Calculated properties

r²SCAN gives CaFeAs2O6 (space group R3, No. 146) a threshold energy for strong absorption (10 per micrometer) of 1.837 eV, a power reflection coefficient at 589 nm of 18.91 %, a n at 589 nm of 2.076, an extinction coefficient at 589 nm of 0.882, a n at 193 nm of 1.840 and an extinction coefficient at 193 nm of 0.823.

PBEsol predicts that BeCN2 (space group I-42d, No. 122) (biaxially strained by +1.5% in the (001) plane, cell otherwise fixed) has a harmonic mean of the directional hole effective masses of 1.708 m_0, a strain energy per atom of 1.874 meV/atom and a half-trace of the in-plane stress tensor (compression negative) of 2.402 GPa.

PBEsol gives magnesium mercury sulfide (MgHg2S3) (space group Cm, No. 8) (chemically ordered, Cm) a ΔE_f of -0.58 eV atom⁻¹.

PBEsol predicts that BaMgCo5P2 (space group P4/mmm) (remark: doubtful) has a density of states within about 0.2 eV of the Fermi energy of 1.120 states/eV per atom.

PBEsol+D3(BJ) predicts that magnesium mercury sulfide (MgHgS2) (space group P3m1, No. 156) has a harmonic mean of the directional hole effective masses of 0.333 m_0.

HSE06 gives Sr2SeTe (space group P4/nmm, No. 129) an average volume per atom of 39.9 Å^3/atom.

PBEsol gives Cd4MgHgSe4Te2 (space group Pmm2, No. 25) (under 6 GPa) a computed direct gap E_g,dir of 0.492 eV.

r2SCAN+D3(BJ) gives C5H8Te3 (space group C2/c) an average volume per atom of 15.0 Å^3/atom.

WC gives TiRh7 (space group Fm-3m) (-2% biaxial strain in the (110) plane) (remark: doubtful: the k-mesh, or the interpolation on it, may be too coarse) a density of states within about 0.2 eV of the Fermi energy of 0.862 states/eV per atom.

TM gives rubidium iridium sulfide (RbIrS2) (space group P-3m1, No. 164) a harmonic mean of the directional hole effective masses of 0.958 m_0.

HSE06+D3(BJ) gives C28H22O2S4 (space group P2_1/c, No. 14) (under 1.5 GPa) (remark: doubtful: the cell isn't fully relaxed) a computed direct gap E_g,dir of 1.896 eV and a harmonic mean of the directional hole effective masses of 1.258 m_0.

LDA predicts that zinc-blende BeSe (space group F-43m) (-3% biaxial strain in the (111) plane) has a harmonic mean of the directional hole effective masses of 0.339 m_0.

r²SCAN gives Ba2C2I (space group C2/c, No. 15) a ΔE_f of -0.87 eV atom⁻¹.

PBEsol predicts that FeGe2 (space group I4/mcm) (+3% uniaxial strain along [100]) has an average volume per atom of 14.1 Å^3/atom.

PBEsol predicts that Sc4SbTe4 (space group I4/m, No. 87) has a ΔE_f of -1.13 eV atom⁻¹.

PBEsol predicts that Nb4GaC2P (space group P-6m2, No. 187) has a ΔE_f of -0.76 eV atom⁻¹.